When InMe3 adsorbed on chlorinated α-Al2O3(0001), with 5.1 terminal Cl and 5.1 bridging OH per nm² (coverage 0.73 per nm², reacted: split into InC2H6Cl (with Cl from the surface, on Cl) and CH3 (on Al), 1 In-C bond opened) is calculated with ωB97M-V//r²SCAN+rVV10 (remark: not checked against measurements; other products may be lower), the ΔE_ads, reactive, from the gas phase (exothermic < 0) is -0.98 eV.

When the aqueous cleavage of the Si-N bond of Si(SiH3)3-NHSiH3 (a cluster model of silicon-rich nitride) by water (helped by H3PO4) (3 further explicit waters, etchant at 1 mol/L, direct path with no adduct) is calculated with ωB97M-V/C-PCM//B3LYP-D4 (remark: this method missed its lab check; ωB97M-V's Si-N barriers are far below those from measured etch rates), the Δ‡G at 25 °C (greatest increase from the reactants or any preceding local minimum) is 42.1 kJ mol⁻¹ and the per-bond log10 TST rate (rate in s⁻¹) for 1 M etchant at T = 25 °C is 5.4.

When an ordered alloy formed by replacing 1 out of every 16 Mo atoms with Pb in Mo (molybdenum) (space group Im-3m, cubic) (charge-neutral Mo15Pb cell with Pm-3m symmetry, uniaxial tensile loading along [100], all other stress components relaxed to zero) is calculated with DFT (r2SCAN), the transverse strain ε_⊥ orthogonal to [010] and the load under an applied tensile strain of 15% is -4.7 % and the transverse strain ε_⊥ orthogonal to [010] and the load under an applied tensile strain of 17.5% is -5.7 %.

When B at the Σ9 (114)[1-10] symmetric tilt grain boundary in fcc Ir (interstitial, 3.19 solute atoms per nm²) is calculated with DFT (r2SCAN) (remark: a lower structure may exist), the nearest-neighbor B-Ir distance (shortest) is 2.06 Å, the boron solute charge by Bader partitioning is 0.45 e and the GB expansion along the plane normal, referenced to the clean GB is 0.11 Å.

We ran PBEsol on HSE06 geometries on a vacancy of O next to a vacancy of O in beta-Ga2O3 (space group C2/m) (charge +1, spin 1/2, on the O site with 3 Ga at a mean 1.91 Å and the O site with 3 Ga at a mean 1.87 Å, about C1 symmetry, nucleus: Ga with 5 O at 1.90 to 2.03 Å, 3.57 Å from the atom with the most spin) (remark: this charge is never the stable one) and found that its nuclear quadrupole coupling constant (NQCC) of gallium-69 is 28.8 MHz and its spin-up minus spin-down electron count in the atom's Voronoi cell is 0.090 electrons.

When Mg substituting for Al at the (211) twin boundary in θ-CuAl2 (2.71 solute atoms per nm²) is calculated with LAK + Landauer transport (remark: the same calculation in r2SCAN missed its lab check on pure metals' clean boundaries; may include another fault beside the boundary; may not be converged), the increase in resistance-area product over the clean boundary is 0.124 fΩ m², the RA product is 1.07 fΩ m², the mean electron reflection probability is 50.0 % and the Landauer G/A is 0.4664 ×10¹⁵ S/m².

We ran hybrid DFT (HSE06) on Ti on Hf's site next to interstitial O in monoclinic HfO2 (space group P21/c) (charge -1, spin 1/2, about C1 symmetry, nucleus: Hf with 8 O at 2.05 to 2.33 Å, 2.12 Å from the atom with the most spin) (remark: this charge is never the stable one) and found that its spin-up minus spin-down electron count in the atom's Voronoi cell is -0.015 electrons, its s-orbital spin population in the atom's PAW sphere is -0.001 electrons, its PAW-sphere p spin population of the atom is -0.001 electrons and its integrated d spin density inside the atomic PAW sphere is -0.015 electrons.

We ran PBE0-D3(BJ)//ωB97X-D3(BJ) (ωB97X-V for some structures) on the gas-phase oxygen transfer Ru(cymene) + N2O → RuO(cymene) + N2 (cymene: p-cymene) (remark: the same calculation in ωB97M-V missed its lab check on activation energies; a far lower saddle may exist) and found that its enthalpy of the activated complex at 298 K relative to the separated-reactant asymptote (triplet route, elementary step 1 of 2) is -29.3 kJ mol⁻¹.

When Mg substituting for Co at the coincidence interface of Si-terminated CoSi2(111) with Ta-terminated WC-type TaN(0001) (substituting on the most open Co site, one solute atom per 0.86 nm², matched at 7:12 surface cells, rotated by 10.9°, TaN strained by -2.2% and -2.2%) is calculated with DFT (r2SCAN) (remark: not checked against measurements; an idealized interface, with no sites tried inside the TaN), the segregation energy from its most stable form, off the lattice sites beside an empty Co site, in bulk CoSi2 (negative if bound) is -1.38 eV.

When an O vacancy near the interface of HfO2/SiO2 on Si(001) (model 2) (2.6 Å into the amorphous SiO2 from interface 1, the upper (001) face of Si against SiO2, total charge 0, reaction: Si-Si + H2O → Si-OH + H-Si) is calculated with DFT (r2SCAN) (remark: one path at one site in one model; may include a change elsewhere in the stack; not checked against measurements), the barrier for the forward reaction is 0.95 eV, the E_a,rev is 3.47 eV and the energy of reaction (final minus initial state) is -2.51 eV.

When an interstitial La atom in densified a-SiO2 (q = +2, E_F = E_g/2 above the VBM, average of the lowest-energy sites of all cells) is calculated with DFT (r2SCAN) (remark: not checked against measurements; the glass is a bond-switching model), the solution energy relative to bulk La is -0.87 eV and the solution energy relative to a free La atom is -4.80 eV.

We ran RPBE//rev-vdW-DF2 on the reaction CoCp(CO)2* → Co(CO)2* + (Cp)* on Si-terminated CoSi2(111) precovered with 8.1 H per nm² (lateral cell area: 1.49 nm²) (remark: the layer has a lower arrangement that the search missed; DFT didn't follow the whole path; the reactant is unbound in this method, so this means little) and found that its activation barrier relative to the adsorbed reactant is 0.80 eV.

When cyclo[CCCH2CHCHCHCHCH]_ad + O_ad → cyclo[CCCH2CHCCHCHCH]_ad + OH_ad on the (100) surface of Rh is calculated with harmonic transition-state theory on r²SCAN+rVV10//rev-vdW-DF2 (remark: the same calculation in rev-vdW-DF2 missed its lab check on barriers), the log10 of the forward rate constant in site⁻¹ s⁻¹ at 200 °C and unit coverages is -1.1, the log10 of the forward rate constant in site⁻¹ s⁻¹ at 300 °C and unit coverages is 1.4, the log10 of the forward rate constant in site⁻¹ s⁻¹ at 400 °C and unit coverages is 3.1 and the log10 of the backward rate constant in site⁻¹ s⁻¹ at 300 °C and unit coverages is 1.4.

We ran ωB97X-D3(BJ) on the gas-phase reaction Si(OCH3)3(CH2CH2CH3) + SiCl(OSiH3)3 → SiCl(OCH3)2(CH2CH2CH3) + Si(OCH3)(OSiH3)3 (second reactant: a molecular model of a chloride; surface modeled: silica) and found that its ΔS_r(T = 298 K, P = 1 bar) is 10.3 J/(mol K) and its change in zero-point energy on reaction is 0.1 kJ mol⁻¹.

We ran RPBE//rev-vdW-DF2 on Ni(CH2CHCH2)2 adsorbed on Ni-terminated δ-Ni2Si(100) (axes b < a < c) precovered with 8.6 SiCl per nm² (1.05 nm² cell) (remark: the same calculation in rev-vdW-DF2 missed its lab check on clean surfaces; the layer has a lower arrangement that the search missed; the clean surface was searched harder than the layer; it binds differently on the clean surface) and found that its E_ads − E_ads(clean surface), positive if weaker is 1.55 eV.

When the reaction Ca-O + H2 → Ca-H + H-O of one molecule with one Ca-O bond in vitreous CaMgSi2O6 (bond length 2.36 Å (representative site), attacked Ca bonded to 6 O, leaving O bonded to 1 Si, 1 Mg and 1 Ca, angles to the bond 104° and 129°) is calculated with r²SCAN+rVV10 (remark: barely checked against measurements; a learned potential made the glass; probably about 0.2 eV too low, to judge by coupled cluster on molecules; the search is unsure in glasses with a metal; the attacked bond doesn't fully break), the transition state energy E_TS (referenced to the free gas and pristine glass) is 2.53 eV and the reaction barrier measured from the molecule's most stable state beside the bond is 2.56 eV.

We ran DFT (r2SCAN) on As on Ga's site with added H near the interface of Al2O3 on cation-terminated In0.5Ga0.5As(001) (0.6 Å below interface 1 on the In0.5Ga0.5As side, top Al2O3/cation-terminated In0.5Ga0.5As(001) interface) (remark: one site in one model; one charge is only metastable; the passivant doesn't stay bonded at the defect; includes a wider rearrangement of the stack; the same calculation in HSE06 missed its lab check) and found that its (+3/+1) charge transition level above the VBM of In0.5Ga0.5As is -0.36 eV, its (+2/+1) charge transition level above the VBM of In0.5Ga0.5As is -0.77 eV and its (+1/0) charge transition level above the VBM of In0.5Ga0.5As is 0.73 eV.

When the band of the symmetric Al-Mo stretch of Mo bonded to four Al and four Cl (mixed with the motion of the slab's own bonds; Al-Cl stretch of Cl bonded to Al and Mo; one mode per cell) at the reacting site before the step MoCl4* → MoCl3* + Cl* (earlier: MoCl5 dissociates at its bond to Cl) on bare aluminum (111) substrate (A_cell = 1.1 nm²) is calculated with rev-vdW-DF2 (remark: not checked against measurements), the integrated IR absorption intensity per cell, polarised along the surface normal is 0.3 km/mol.

When an O atom (neighbours Ga at 1.83 Å (which has 4 O), Ga at 1.94 Å (5 O), Ga at 1.96 Å (4 O); 2.61 Å from the defect) at an O vacancy holding two H (charge 0; as two H on metals; the missing O was bonded to 3 Ga; nearest metals Ga at 1.8 Å, Ga at 2.1 Å, Ga at 2.2 Å, Ga at 3.1 Å and Zn at 3.4 Å) in Ga-Zn-O in the amorphous phase (Ga:Zn at. ratio 5:1) is calculated with r²SCAN ΔSCF (remark: not checked against measurements; a learned potential made the glass), the O 1s core-level binding energy shift relative to the O average in the defect-free film is 0.45 eV.

When the band of the Hf-O stretch of OH bonded to Hf (mixed with the motion of the slab's own bonds; one mode per cell) at the reacting site after the step O-HfBr3* + H2O → O-HfBr2(OH)* + HBr (earlier: HfBr4 binds at O-H and loses Br as HBr) on low-cristobalite SiO2(101) (single-silanol coverage: 4.9 nm⁻²) (A_cell = 1.6 nm²) is calculated with rev-vdW-DF2 (remark: not checked against measurements; the product may have lower forms; less sure, as it couples to atoms that were held), the integrated IR absorption intensity per cell, polarised along the surface normal is 3.7 km/mol.

When an antimony antisite on the gallium site in GaSb (gallium(III) antimonide) (spin-polarized, total moment 1 μB at charge state +1 and 0 μB at charge state 0) is calculated with DFT (r2SCAN) (remark: one charge would lose its carrier to a band; such values missed their lab check), the PL band width W(0 K) for hole capture by the 0 state is 0.06 eV.

We ran r²SCAN+rVV10 on Sr-substituted Pbca HfO2 (antipolar orthorhombic), Sr/(all cations) = 6.25%, compensating O vacancy site fraction = 3.12% (coherent with the (001) plane of the polar phase at 0% biaxial strain, in its own most stable orientation, one SQS supercell (Hf30Sr2O62)) (remark: not checked against measurements) and found that its energy relative to the polar o-phase (Pca2_1) film is -28.6 meV per formula unit.

When a pair made of scandium substituting for silicon and a silicon antisite on the carbon site in 4H-carborundum (space group P63mc, hexagonal) (lowest-energy configuration for each charge state) is calculated with DD-r²SCAN (remark: not checked against measurements), the relaxation volume of the defect with charge +1, electron chemical potential at the VBM is 17.8 Å3, the charge-state +1 relaxation volume, Fermi level pinned to the conduction band edge is 18.3 Å3, the strain derivative of the defect formation energy, dE_f/dε, for biaxial tension in the (001) plane, q = +1, E_F at the VBM is -437 meV/%, the rate of change of the formation energy with uniaxial-stress tensile strain along [100], q = +1, Fermi energy at the valence band edge, lowest value over orientations is -298 meV/% and the max. dE_f/dε over orientations (uniaxial stress ∥ [100], tensile ε > 0, q = +1, E_F = E_VBM) is -38 meV/%.

When the splitting of surface-bound Rh(CH2CHCH2)(CO)2 into surface-bound Rh(CH2CHCH)(CO)2 and H on the Al/Rh-terminated (110) face of RhAl already carrying 4.0 C2H5 adsorbates per square nanometer (lateral cell area: 1.01 nm²) is calculated with r²SCAN+rVV10//rev-vdW-DF2 (remark: the same calculation in rev-vdW-DF2 missed its lab check on clean surfaces' barriers; the barrier may be too high, as the path starts above the reactants' lowest state; the layer rearranges into a higher form than its reference, and a lower one may exist), the energy of the activated complex relative to the reactant in the gas phase is -1.31 eV and the transition-state energy relative to that on the clean surface, both referenced to the gas phase is 0.92 eV.

We ran HSE06 on r²SCAN+rVV10 geometries on α-PbO2-type TiO2 with 1 Sr for Ti and 1 O vacancy in 12 formula units (lowest arrangement found, stress-free) (remark: the same calculation in r2SCAN+rVV10 missed its lab check; the rutile cell is probably only metastable; the rutile cell is partly reconstructed; the rutile cell can't hold a distortion that may lower it; the α-PbO2-type cell is partly reconstructed; these methods wrongly put other TiO2 phases below rutile; the α-PbO2-type cell's phonons weren't tested) and found that its energy relative to rutile is -11.7 meV per formula unit.

We ran LAK on r²SCAN geometries on an O atom (of a hydroxyl; neighbours Ga at 1.95 Å (which has 5 O), In at 2.21 Å (5 O); H at 0.985 Å; 0.98 Å from the defect) at interstitial H (charge -1; as a hydroxyl; nearest metals Ga at 2.4 Å, Ga at 2.6 Å, In at 2.6 Å, Ga at 2.7 Å and In at 3.0 Å) in In-Ga-O in the amorphous phase (In:Ga at. ratio 1:2) (remark: such values missed their lab check; a learned potential made the glass; metals trap two of the electrons, and in HSE06 such forms are almost never as stable as charge +1; the sign means little, as η is near 1) and found that its nuclear quadrupole coupling constant C_Q of ¹⁷O is -5.26 MHz and its asymmetry parameter η of the electric field gradient tensor is 0.97.

When an O atom (bonded to 3 In; 2.80 Å from the defect) at an O vacancy holding one H (charge +1; as H on metal; the missing O was bonded to 2 In and 1 Ga; nearest metals In at 1.9 Å, Ga at 2.0 Å, In at 2.5 Å, In at 3.4 Å and In at 3.4 Å) in amorphous In-Ga oxide (In:Ga = 2:1) is calculated with HSE06 on r²SCAN geometries (remark: such values missed their lab check; a learned potential made the glass), the nuclear quadrupole coupling constant C_Q of ¹⁷O is 5.32 MHz.

When BH2* → BH* + H* on Pt(111) is calculated with harmonic transition-state theory on optB88-vdW//rev-vdW-DF2 (remark: the same calculation in rev-vdW-DF2 missed its lab check on barriers; no saddle was found on the path), the log10 k_f(200 °C) in s⁻¹ is 13.0, the log10 k_f(300 °C) in s⁻¹ is 13.1, the log10 k_f(400 °C) in s⁻¹ is 13.1 and the log10 of the backward rate constant in site⁻¹ s⁻¹ at 300 °C and unit coverages is 6.0.

When the ligand transfer F* + CH3COCl → Cl* + CH3COF, which hands Cl to a top Zr atom (originally bonded to 6 F) on β-ZrF4(100) (1.54 nm² cell) is calculated with transition-state theory on rev-vdW-DF2//r²SCAN+rVV10 (remark: r2SCAN+rVV10 missed its lab check on barriers; a higher saddle may lie on the way; a lower path may exist; the products lie above the transition state), the log10 of the pseudo-first-order rate constant in s⁻¹ per free site, from the gas at 1 Torr and 150 °C is 0.2, the log10 of the pseudo-first-order rate constant in s⁻¹ per free site, from the gas at 1 Torr and 250 °C is 0.2, the log10 of the pseudo-first-order rate constant in s⁻¹ per free site, from the gas at 1 Torr and 350 °C is 0.3, the lg(k/s⁻¹) at 150 °C, reactant already adsorbed is 1.5, the lg(k/s⁻¹) at 250 °C, reactant already adsorbed is 3.8 and the lg(k/s⁻¹) at 350 °C, reactant already adsorbed is 5.3.

When a surface Co atom (bonded to 9 Co, and to C of the adsorbate; 0.1 Å above the adsorbate-free surface's top heavy atom; one of 3 alike) beside the adsorbed product of the step GaMe3 → GaMe2* + Me* on bare Co(0001) (coverage 1.19 per nm²) is calculated with r²SCAN+rVV10 (remark: the product may have lower forms), the minimum Co–Co bond length is 2.42 Å, the maximum Co–Co bond length is 2.49 Å and the Co(surface)-C(adsorbate) bond distance is 2.17 Å.

We ran RPBE on a pair made of gallium at a substitutional site and interstitial oxygen in Ge (germanium) (at the measured lattice, charge -1, C1 but nearly Cs symmetry, local vibrational mode: the 2nd highest of 2) and found that its harmonic mode frequency ω (64-site supercell, Brillouin zone sampled at one point) is 440 cm⁻¹.

When an N vacancy near the interface of SiO2 on the polar faces of Al0.25Ga0.75N (5.9 Å into the Al0.25Ga0.75N from interface 2, the N face, (000-1), of Al0.25Ga0.75N against SiO2, at a site bonded to 2 Al + 2 Ga, Fermi level at the VBM of Al0.25Ga0.75N, against N2 molecules) is calculated with HISS (remark: one site in one model; not converged with the cell's size; an unsure charge correction; not checked against measurements), the formation energy for a defect charge of +3 is -1.39 eV and the formation energy for a defect charge of +2 is 0.11 eV.